Computed values

Q: What does PBE0 give for triclinic Ca$_{18}$Mg$_{5}$PtO$_{24}$ [P$\bar{1}$, #2]?
A: The volume is 12.8 Å³/atom.